C (Fd3̄m, No. 227) / optB88-vdW / relative energy vs. the P63/mmc polymorph: 96.10 meV per atom